1. SiO2 (I-43m): r2SCAN vibrational free energy F_vib at T = 50 K 105 meV atom⁻¹, vibrational free energy F_vib at T = 100 K 104 meV atom⁻¹, vibrational free energy F_vib at T = 200 K 97 meV atom⁻¹, vibrational free energy F_vib at T = 298 K 85 meV atom⁻¹, vibrational free energy F_vib at T = 600 K 19 meV atom⁻¹, vibrational free energy F_vib at T = 1000 K -117 meV atom⁻¹
2. RuAlSr4O8 (Cmmm): r2SCAN vibrational free energy F_vib at T = 50 K 59 meV atom⁻¹, vibrational free energy F_vib at T = 100 K 57 meV atom⁻¹, vibrational free energy F_vib at T = 200 K 47 meV atom⁻¹, vibrational free energy F_vib at T = 298 K 29 meV atom⁻¹, vibrational free energy F_vib at T = 600 K -64 meV atom⁻¹, vibrational free energy F_vib at T = 1000 K -244 meV atom⁻¹
3. TbKS2 (R-3m): r2SCAN+rVV10 vibrational free energy F_vib at T = 50 K 31 meV atom⁻¹, vibrational free energy F_vib at T = 100 K 28 meV atom⁻¹, vibrational free energy F_vib at T = 200 K 9 meV atom⁻¹, vibrational free energy F_vib at T = 298 K -20 meV atom⁻¹, vibrational free energy F_vib at T = 600 K -152 meV atom⁻¹, vibrational free energy F_vib at T = 1000 K -387 meV atom⁻¹
4. rhombohedral HoOF: r2SCAN vibrational free energy F_vib at T = 50 K 55 meV atom⁻¹, vibrational free energy F_vib at T = 100 K 53 meV atom⁻¹, vibrational free energy F_vib at T = 200 K 42 meV atom⁻¹, vibrational free energy F_vib at T = 298 K 23 meV atom⁻¹, vibrational free energy F_vib at T = 600 K -75 meV atom⁻¹, vibrational free energy F_vib at T = 1000 K -261 meV atom⁻¹
5. RbLaMo2O8 (P4/nnc): r2SCAN vibrational free energy F_vib at T = 50 K 64 meV atom⁻¹, vibrational free energy F_vib at T = 100 K 61 meV atom⁻¹, vibrational free energy F_vib at T = 200 K 47 meV atom⁻¹, vibrational free energy F_vib at T = 298 K 26 meV atom⁻¹, vibrational free energy F_vib at T = 600 K -77 meV atom⁻¹, vibrational free energy F_vib at T = 1000 K -268 meV atom⁻¹
6. SrNi2P2O8 (P-1): r2SCAN+U vibrational free energy F_vib at T = 50 K 85 meV atom⁻¹, vibrational free energy F_vib at T = 100 K 84 meV atom⁻¹, vibrational free energy F_vib at T = 200 K 75 meV atom⁻¹, vibrational free energy F_vib at T = 298 K 61 meV atom⁻¹, vibrational free energy F_vib at T = 600 K -17 meV atom⁻¹, vibrational free energy F_vib at T = 1000 K -172 meV atom⁻¹
7. Ti2CrAl2CuS8 (Cm): r2SCAN vibrational free energy F_vib at T = 50 K 47 meV atom⁻¹, vibrational free energy F_vib at T = 100 K 45 meV atom⁻¹, vibrational free energy F_vib at T = 200 K 34 meV atom⁻¹, vibrational free energy F_vib at T = 298 K 13 meV atom⁻¹, vibrational free energy F_vib at T = 600 K -90 meV atom⁻¹, vibrational free energy F_vib at T = 1000 K -284 meV atom⁻¹
8. NH3 (P213): r2SCAN+rVV10 vibrational free energy F_vib at T = 50 K 257 meV atom⁻¹, vibrational free energy F_vib at T = 100 K 256 meV atom⁻¹, vibrational free energy F_vib at T = 200 K 250 meV atom⁻¹, vibrational free energy F_vib at T = 298 K 240 meV atom⁻¹, vibrational free energy F_vib at T = 600 K 188 meV atom⁻¹, vibrational free energy F_vib at T = 1000 K 85 meV atom⁻¹
9. Os2Ba6ON6 (R-3): r2SCAN vibrational free energy F_vib at T = 50 K 40 meV atom⁻¹, vibrational free energy F_vib at T = 100 K 35 meV atom⁻¹, vibrational free energy F_vib at T = 200 K 14 meV atom⁻¹, vibrational free energy F_vib at T = 298 K -17 meV atom⁻¹, vibrational free energy F_vib at T = 600 K -153 meV atom⁻¹, vibrational free energy F_vib at T = 1000 K -390 meV atom⁻¹
10. MgLa2O2Se2 (P-4m2): r2SCAN vibrational free energy F_vib at T = 50 K 40 meV atom⁻¹, vibrational free energy F_vib at T = 100 K 36 meV atom⁻¹, vibrational free energy F_vib at T = 200 K 19 meV atom⁻¹, vibrational free energy F_vib at T = 298 K -7 meV atom⁻¹, vibrational free energy F_vib at T = 600 K -130 meV atom⁻¹, vibrational free energy F_vib at T = 1000 K -352 meV atom⁻¹
11. ordered Hg0.5Zn0.5Te (Cm): r2SCAN+rVV10 vibrational free energy F_vib at T = 50 K 17 meV atom⁻¹, vibrational free energy F_vib at T = 100 K 8 meV atom⁻¹, vibrational free energy F_vib at T = 200 K -24 meV atom⁻¹, vibrational free energy F_vib at T = 298 K -68 meV atom⁻¹, vibrational free energy F_vib at T = 600 K -247 meV atom⁻¹, vibrational free energy F_vib at T = 1000 K -544 meV atom⁻¹
12. Bi2EuO4I (P4/mmm): r2SCAN vibrational free energy F_vib at T = 50 K 44 meV atom⁻¹, vibrational free energy F_vib at T = 100 K 40 meV atom⁻¹, vibrational free energy F_vib at T = 200 K 23 meV atom⁻¹, vibrational free energy F_vib at T = 298 K -4 meV atom⁻¹, vibrational free energy F_vib at T = 600 K -125 meV atom⁻¹, vibrational free energy F_vib at T = 1000 K -343 meV atom⁻¹
13. RbBaPO4 (Pnma): r2SCAN vibrational free energy F_vib at T = 50 K 71 meV atom⁻¹, vibrational free energy F_vib at T = 100 K 67 meV atom⁻¹, vibrational free energy F_vib at T = 200 K 53 meV atom⁻¹, vibrational free energy F_vib at T = 298 K 32 meV atom⁻¹, vibrational free energy F_vib at T = 600 K -70 meV atom⁻¹, vibrational free energy F_vib at T = 1000 K -259 meV atom⁻¹
14. TeO2 (Fdd2): r2SCAN vibrational free energy F_vib at T = 50 K 62 meV atom⁻¹, vibrational free energy F_vib at T = 100 K 59 meV atom⁻¹, vibrational free energy F_vib at T = 200 K 46 meV atom⁻¹, vibrational free energy F_vib at T = 298 K 26 meV atom⁻¹, vibrational free energy F_vib at T = 600 K -73 meV atom⁻¹, vibrational free energy F_vib at T = 1000 K -260 meV atom⁻¹
15. KPrO2 (R-3m): r2SCAN vibrational free energy F_vib at T = 50 K 43 meV atom⁻¹, vibrational free energy F_vib at T = 100 K 40 meV atom⁻¹, vibrational free energy F_vib at T = 200 K 26 meV atom⁻¹, vibrational free energy F_vib at T = 298 K 2 meV atom⁻¹, vibrational free energy F_vib at T = 600 K -113 meV atom⁻¹, vibrational free energy F_vib at T = 1000 K -322 meV atom⁻¹
16. K2MgZr2Se6 (C2/m): r2SCAN+rVV10 vibrational free energy F_vib at T = 50 K 25 meV atom⁻¹, vibrational free energy F_vib at T = 100 K 21 meV atom⁻¹, vibrational free energy F_vib at T = 200 K -2 meV atom⁻¹, vibrational free energy F_vib at T = 298 K -36 meV atom⁻¹, vibrational free energy F_vib at T = 600 K -183 meV atom⁻¹, vibrational free energy F_vib at T = 1000 K -437 meV atom⁻¹